| formula | space group | system | functional | remark | result |
|---|---|---|---|---|---|
| orthorhombic Ba1 Ga3 Mg1 | #22 | - | WC | - | density of states N(E) averaged over approximately EF ± 0.4 eV 0.362 states/eV per atom |
| Ti₃C₂Ge MAX phase | - | -0.8% equibiaxial strain in (0001) | HSE06 | - | density of states N(E) averaged over approximately EF ± 0.4 eV 0.255 states/eV per atom |
| Ir2CoNiCu2Al6 | I4mm | - | LAK | - | density of states N(E) averaged over approximately EF ± 0.4 eV 0.282 states/eV per atom |
| MgIn3O | Pm-3m | - | HSE06 | - | density of states N(E) averaged over approximately EF ± 0.4 eV 0.376 states/eV per atom; maximum zone-centre vibrational frequency of the computational cell 232.3 cm^-1 |
| tetragonal Ca1 In1 Mg1 Zn3 | #139 | - | r²SCAN | doubtful | density of states N(E) averaged over approximately EF ± 0.4 eV 0.284 states/eV per atom |
| trigonal ordered ReS₁.₂₅Se₀.₇₅ | #156 | lattice fixed to that of W₄S₅Se₃ | rVV10 | - | density of states N(E) averaged over approximately EF ± 0.4 eV 0.913 states/eV per atom; spin polarization near the Fermi level 7.99 %; highest spin magnetic moment among all atomic sites 0.407 Bohr magnetons |
| B2 AlCo | Pm-3m | - | HISS | doubtful | density of states N(E) averaged over approximately EF ± 0.4 eV 0.220 states/eV per atom; maximum zone-centre vibrational frequency of the computational cell 421.3 cm^-1 |
| ZrPdSi | P-6m2 | - | LDA (VWN) | - | density of states N(E) averaged over approximately EF ± 0.4 eV 0.466 states/eV per atom |
| IrRhPt10 | I4/mmm | +3% biaxial strain in the (001) plane, other dimensions held | r²SCAN | - | density of states N(E) averaged over approximately EF ± 0.4 eV 1.527 states/eV per atom; strain energy 46.36 meV/atom; mean in-plane stress σ∥ (positive = tensile) 14.90 GPa |
| tetragonal C6 Hf1 Ta2 W3 | #99 | lattice fixed to that of HfTa₂Nb₃C₆ | r²SCAN | - | density of states N(E) averaged over approximately EF ± 0.4 eV 0.403 states/eV per atom |
| rhombohedral C1 Se1 Y2 | #166 | - | PBEsol | - | density of states N(E) averaged over approximately EF ± 0.4 eV 0.135 states/eV per atom; maximum zone-centre vibrational frequency of the computational cell 442.2 cm^-1 |
| tetragonal Al1 Ca2 La1 O1 | #123 | - | r²SCAN | - | density of states N(E) averaged over approximately EF ± 0.4 eV 0.260 states/eV per atom |
| triclinic Ag1 C2 F6 O6 S1 Se1 | #1 | - | HSE06+D3(BJ) | - | density of states N(E) averaged over approximately EF ± 0.4 eV 0.115 states/eV per atom; mixing energy relative to AgC₂S₂O₆F₆ and AgC₂Se₂O₆F₆ in the P1̄ structure -0.200 meV/atom |
| Mg8Cu2AlZn | P422 | +0.5% uniaxial strain along [001] | r2SCAN+D3(BJ) | - | density of states N(E) averaged over approximately EF ± 0.4 eV 0.334 states/eV per atom |
| orthorhombic Mg1 Rh2 Zn1 Zr2 | #74 | - | r2SCAN+rVV10 | - | density of states N(E) averaged over approximately EF ± 0.4 eV 0.583 states/eV per atom; mixing energy relative to MgZrRh and ZnZrRh in the P4/nmm structure 6.389 meV/atom |
| InGeGaTe3 | C2 | - | LDA | - | density of states N(E) averaged over approximately EF ± 0.4 eV 0.387 states/eV per atom |
| monoclinic Ag1 Au1 Ta10 | #12 | - | r2SCAN-L | - | density of states N(E) averaged over approximately EF ± 0.4 eV 0.985 states/eV per atom |
| orthorhombic Ni1 Pt1 Ru1 W1 | #47 | - | HSE06 | - | density of states N(E) averaged over approximately EF ± 0.4 eV 0.546 states/eV per atom; maximum zone-centre vibrational frequency of the computational cell 238.5 cm^-1; mixing energy relative to WRu₂Ni and WPt₂Ni in the P4/mmm structure -52.64 meV/atom |
| orthorhombic Ag3 Pt5 | #38 | - | AM05 | - | density of states N(E) averaged over approximately EF ± 0.4 eV 0.853 states/eV per atom |
| tetragonal Ag3 Au1 Ta4 Zr4 | #107 | - | HSE06 | - | density of states N(E) averaged over approximately EF ± 0.4 eV 0.695 states/eV per atom; mixing energy relative to ZrTaAg and ZrTaAu in the P4/nmm structure -3.400 meV/atom |
| orthorhombic Hf3 In2 Ir6 Mg1 | #71 | - | r²SCAN | - | density of states N(E) averaged over approximately EF ± 0.4 eV 0.228 states/eV per atom; maximum zone-centre vibrational frequency of the computational cell 317.6 cm^-1; mixing energy relative to MgHfIr₂ and InHfIr₂ in the Fm3̄m structure 11.84 meV/atom |
| trigonal Al1 In5 N3 P3 | #156 | +1.8% [0001]/[11̄00] shear strain | r²SCAN | - | density of states N(E) averaged over approximately EF ± 0.4 eV 0.053 states/eV per atom; strain energy 0.641 meV/atom; tangential stress 0.587 GPa |
| tetragonal dimanganese boride | #140 | - | PBEsol | - | density of states N(E) averaged over approximately EF ± 0.4 eV 0.957 states/eV per atom |
| monoclinic germanium ditelluride | #14 | external pressure of 1.5 GPa | LDA | - | density of states N(E) averaged over approximately EF ± 0.4 eV 0.291 states/eV per atom |
| cubic As1 Cu3 Se4 | #215 | - | r²SCAN | - | density of states N(E) averaged over approximately EF ± 0.4 eV 0.437 states/eV per atom; maximum zone-centre vibrational frequency of the computational cell 213.9 cm^-1 |
| tetragonal Co2 Ga3 Ni1 | #123 | - | HSE06 | - | density of states N(E) averaged over approximately EF ± 0.4 eV 0.225 states/eV per atom |
| triclinic Hf1 In1 Nb3 Pt1 | #1 | - | r2SCAN+SOC | - | density of states N(E) averaged over approximately EF ± 0.4 eV 0.780 states/eV per atom |
| orthorhombic As1 Cd1 N1 Si1 | #24 | - | MS-B86bl | - | density of states N(E) averaged over approximately EF ± 0.4 eV 0.068 states/eV per atom |
| HfNbWAl9 | Fmm2 | - | SG4 | - | density of states N(E) averaged over approximately EF ± 0.4 eV 0.229 states/eV per atom |
| tetragonal Al1 Pt4 | #87 | - | SG4 | - | density of states N(E) averaged over approximately EF ± 0.4 eV 0.907 states/eV per atom; maximum zone-centre vibrational frequency of the computational cell 241.7 cm^-1 |
| monoclinic As2 Ca1 La1 Pd2 | #12 | - | PBEsol | - | density of states N(E) averaged over approximately EF ± 0.4 eV 0.387 states/eV per atom; maximum zone-centre vibrational frequency of the computational cell 238.0 cm^-1 |
| cubic Ni3 Pd1 Si8 | #221 | - | HSE06 | - | density of states N(E) averaged over approximately EF ± 0.4 eV 0.226 states/eV per atom; mixing energy relative to NiSi₂ and PdSi₂ in the Fm3̄m structure 16.36 meV/atom |